First-principles data

* La2NpN4 (Pbam): r2SCAN DOS effective mass md* of the conduction band 2.8 m0, NC (300 K) 1.2e+20 cm^-3, spacing of the two lowest conduction bands in the spin channel of the CBM 0.00 eV, hole eff. mass 15 m0, valence-band density-of-states effective mass 11 m0, hole effective density of states (Nv) at 300 K 9.2e+20 cm^-3
* C17H13ClO6 (P-1): r2SCAN+rVV10 DOS effective mass md* of the conduction band 5.4 m0, NC (300 K) 3.1e+20 cm^-3, spacing of the two lowest CBs 0.00 eV, valence-band density-of-states effective mass 15 m0, hole effective density of states (Nv) at 300 K 1.4e+21 cm^-3, ΔE(VB1–VB2) 0.12 eV
* CaB5O7F3 (Cmc21): r2SCAN DOS effective mass md* of the conduction band 0.64 m0, NC (300 K) 1.3e+19 cm^-3, spacing of the two lowest CBs 0.60 eV, hole eff. mass 3.5 m0, valence-band density-of-states effective mass 4.1 m0, hole effective density of states (Nv) at 300 K 2.1e+20 cm^-3
* TlPb2Br5 (I4/mcm): r2SCAN+rVV10 DOS effective mass md* of the conduction band 1.7 m0, NC (300 K) 5.4e+19 cm^-3, spacing of the two lowest CBs 0.03 eV, hole eff. mass 1.2 m0, valence-band density-of-states effective mass 3.6 m0, hole effective density of states (Nv) at 300 K 1.7e+20 cm^-3
* MgV2Te2O10 (P-1): r2SCAN DOS effective mass md* of the conduction band 9.4 m0, NC (300 K) 7.2e+20 cm^-3, spacing of the two lowest CBs 0.19 eV, hole eff. mass 1.7 m0, valence-band density-of-states effective mass 2.5 m0, hole effective density of states (Nv) at 300 K 1e+20 cm^-3
* Sr4RhO6 (R-3c): r2SCAN DOS effective mass md* of the conduction band 5.4 m0, NC (300 K) 3.2e+20 cm^-3, spacing of the two lowest conduction bands in the spin channel of the CBM 0.00 eV, opposite-spin CB edge relative to the overall CB minimum 2.21 eV, hole eff. mass 2.5 m0, valence-band density-of-states effective mass 3.2 m0
* BaPdF6 (R-3m): r2SCAN DOS effective mass md* of the conduction band 8.4 m0, NC (300 K) 6.1e+20 cm^-3, spacing of the two lowest CBs 0.00 eV, hole eff. mass 6.2 m0, valence-band density-of-states effective mass 13 m0, hole effective density of states (Nv) at 300 K 1.1e+21 cm^-3
* Lu2MgCrO6 (P-1): r2SCAN+U DOS effective mass md* of the conduction band 8.0 m0, NC (300 K) 5.6e+20 cm^-3, spacing of the two lowest conduction bands in the spin channel of the CBM 1.53 eV, hole eff. mass 5.7 m0, valence-band density-of-states effective mass 8.9 m0, hole effective density of states (Nv) at 300 K 6.7e+20 cm^-3
* Ba3CaP2Br2 (Cm): r2SCAN+rVV10 DOS effective mass md* of the conduction band 1.0 m0, NC (300 K) 2.5e+19 cm^-3, spacing of the two lowest CBs 0.48 eV, hole eff. mass 6.5 m0, valence-band density-of-states effective mass 15 m0, hole effective density of states (Nv) at 300 K 1.4e+21 cm^-3
* LiSi2BO6 (Ibam): r2SCAN DOS effective mass md* of the conduction band 0.57 m0, NC (300 K) 1.1e+19 cm^-3, spacing of the two lowest CBs 2.49 eV, hole eff. mass 3.1 m0, valence-band density-of-states effective mass 3.7 m0, hole effective density of states (Nv) at 300 K 1.8e+20 cm^-3
* spinel CdCr2Se4 (Fd-3m): r2SCAN DOS effective mass md* of the conduction band 1.0 m0, NC (300 K) 2.6e+19 cm^-3, spacing of the two lowest conduction bands in the spin channel of the CBM 0.00 eV, opposite-spin CB edge relative to the overall CB minimum 0.09 eV, hole eff. mass 2.3 m0, valence-band density-of-states effective mass 3.7 m0
* Fr2CoSiO4 (Cmc21): r2SCAN+U DOS effective mass md* of the conduction band 0.39 m0, NC (300 K) 6e+18 cm^-3, spacing of the two lowest conduction bands in the spin channel of the CBM 0.45 eV, hole eff. mass 9.7 m0, valence-band density-of-states effective mass 8.1 m0, hole effective density of states (Nv) at 300 K 5.8e+20 cm^-3
* K3VCl7 (Cm): r2SCAN+U+rVV10 DOS effective mass md* of the conduction band 3.5 m0, NC (300 K) 1.6e+20 cm^-3, spacing of the two lowest conduction bands in the spin channel of the CBM 0.01 eV, opposite-spin CB edge relative to the overall CB minimum 0.87 eV, hole eff. mass 13 m0, valence-band density-of-states effective mass 6.9 m0
* K3USi2O8 (P-3m1): r2SCAN+U DOS effective mass md* of the conduction band 7.2 m0, NC (300 K) 4.9e+20 cm^-3, spacing of the two lowest conduction bands in the spin channel of the CBM 0.03 eV, opposite-spin CB edge relative to the overall CB minimum 0.16 eV, valence-band density-of-states effective mass 29 m0, hole effective density of states (Nv) at 300 K 4e+21 cm^-3
* BaSnTeO6 (P-31c): r2SCAN DOS effective mass md* of the conduction band 0.47 m0, NC (300 K) 8.1e+18 cm^-3, spacing of the two lowest CBs 0.58 eV, hole eff. mass 6.3 m0, valence-band density-of-states effective mass 16 m0, hole effective density of states (Nv) at 300 K 1.7e+21 cm^-3
* PbNiIO6 (P312): r2SCAN DOS effective mass md* of the conduction band 3.1 m0, NC (300 K) 1.3e+20 cm^-3, spacing of the two lowest conduction bands in the spin channel of the CBM 2.08 eV, opposite-spin CB edge relative to the overall CB minimum 0.88 eV, hole eff. mass 1.7 m0, valence-band density-of-states effective mass 1.7 m0
* Li2MnGeO4 (Pmn21): r2SCAN+U DOS effective mass md* of the conduction band 0.45 m0, NC (300 K) 7.5e+18 cm^-3, spacing of the two lowest conduction bands in the spin channel of the CBM 2.19 eV, hole eff. mass 19 m0, valence-band density-of-states effective mass 18 m0, hole effective density of states (Nv) at 300 K 2e+21 cm^-3
* CsTe2O6 (R-3m): r2SCAN DOS effective mass md* of the conduction band 0.39 m0, NC (300 K) 6e+18 cm^-3, spacing of the two lowest CBs 1.83 eV, hole eff. mass 0.72 m0, valence-band density-of-states effective mass 4.6 m0, hole effective density of states (Nv) at 300 K 2.5e+20 cm^-3
* C24H16Cl4Hg2N6 (P-1): r2SCAN+rVV10 DOS effective mass md* of the conduction band 5.6 m0, NC (300 K) 3.3e+20 cm^-3, spacing of the two lowest CBs 0.28 eV, hole eff. mass 4.9 m0, valence-band density-of-states effective mass 6.9 m0, hole effective density of states (Nv) at 300 K 4.5e+20 cm^-3
* C3H12N12O2 (P-1): r2SCAN+rVV10 DOS effective mass md* of the conduction band 5.8 m0, NC (300 K) 3.5e+20 cm^-3, spacing of the two lowest CBs 0.05 eV, valence-band density-of-states effective mass 19 m0, hole effective density of states (Nv) at 300 K 2.1e+21 cm^-3, ΔE(VB1–VB2) 0.04 eV
* VAs2O7 (P21): r2SCAN+U DOS effective mass md* of the conduction band 11 m0, NC (300 K) 9.1e+20 cm^-3, spacing of the two lowest conduction bands in the spin channel of the CBM 0.00 eV, hole eff. mass 40 m0, valence-band density-of-states effective mass 15 m0, hole effective density of states (Nv) at 300 K 1.5e+21 cm^-3
* BiOS (I4/mmm): r2SCAN+rVV10 DOS effective mass md* of the conduction band 0.56 m0, NC (300 K) 1e+19 cm^-3, spacing of the two lowest CBs 1.44 eV, hole eff. mass 0.49 m0, valence-band density-of-states effective mass 4.0 m0, hole effective density of states (Nv) at 300 K 2e+20 cm^-3
* Cd4Te3Se (P-43m): r2SCAN+rVV10 DOS effective mass md* of the conduction band 0.094 m0, NC (300 K) 7.2e+17 cm^-3, spacing of the two lowest CBs 1.78 eV, hole eff. mass 0.63 m0, valence-band density-of-states effective mass 1.8 m0, hole effective density of states (Nv) at 300 K 6e+19 cm^-3
* Cu2FeScO4 (P-3m1): r2SCAN+U DOS effective mass md* of the conduction band 20 m0, NC (300 K) 2.2e+21 cm^-3, spacing of the two lowest conduction bands in the spin channel of the CBM 0.00 eV, hole eff. mass 3.9 m0, valence-band density-of-states effective mass 8.2 m0, hole effective density of states (Nv) at 300 K 5.9e+20 cm^-3
* Na2IrF6 (P42/mnm): r2SCAN DOS effective mass md* of the conduction band 13 m0, NC (300 K) 1.1e+21 cm^-3, spacing of the two lowest conduction bands in the spin channel of the CBM 0.00 eV, opposite-spin CB edge relative to the overall CB minimum 2.68 eV, hole eff. mass 13 m0, valence-band density-of-states effective mass 9.7 m0
* RbAgInBr6 (C2): r2SCAN+rVV10 DOS effective mass md* of the conduction band 6.6 m0, NC (300 K) 4.2e+20 cm^-3, spacing of the two lowest conduction bands in the spin channel of the CBM 2.25 eV, hole eff. mass 18 m0, valence-band density-of-states effective mass 12 m0, hole effective density of states (Nv) at 300 K 1e+21 cm^-3
* Y3Sc2Ga3O12 (Ia-3d): r2SCAN DOS effective mass md* of the conduction band 0.45 m0, NC (300 K) 7.6e+18 cm^-3, spacing of the two lowest CBs 0.99 eV, hole eff. mass 5.2 m0, valence-band density-of-states effective mass 8.2 m0, hole effective density of states (Nv) at 300 K 5.9e+20 cm^-3
* Cs2CdCrBr6 (I4/mmm): r2SCAN+U+rVV10 DOS effective mass md* of the conduction band 0.56 m0, NC (300 K) 1e+19 cm^-3, spacing of the two lowest conduction bands in the spin channel of the CBM 2.77 eV, opposite-spin CB edge relative to the overall CB minimum 0.94 eV, hole eff. mass 1.5 m0, valence-band density-of-states effective mass 1.5 m0
* PbTa2V2O11 (R-3m): r2SCAN DOS effective mass md* of the conduction band 2.4 m0, NC (300 K) 9.2e+19 cm^-3, spacing of the two lowest CBs 0.00 eV, hole eff. mass 2.4 m0, valence-band density-of-states effective mass 3.6 m0, hole effective density of states (Nv) at 300 K 1.7e+20 cm^-3
* C9H6Cd2Cl3N7 (P21): r2SCAN+rVV10 DOS effective mass md* of the conduction band 3.9 m0, NC (300 K) 1.9e+20 cm^-3, spacing of the two lowest CBs 0.24 eV, hole eff. mass 13 m0, valence-band density-of-states effective mass 9.0 m0, hole effective density of states (Nv) at 300 K 6.8e+20 cm^-3
* AgSc(CO3)2 (C2/c): r2SCAN DOS effective mass md* of the conduction band 2.5 m0, NC (300 K) 9.7e+19 cm^-3, spacing of the two lowest CBs 0.00 eV, hole eff. mass 13 m0, valence-band density-of-states effective mass 17 m0, hole effective density of states (Nv) at 300 K 1.7e+21 cm^-3
* CaCr4(PO4)4 (P1): r2SCAN+U DOS effective mass md* of the conduction band 5.7 m0, NC (300 K) 3.4e+20 cm^-3, spacing of the two lowest conduction bands in the spin channel of the CBM 0.52 eV, opposite-spin CB edge relative to the overall CB minimum 0.35 eV, hole eff. mass 9.7 m0, valence-band density-of-states effective mass 6.5 m0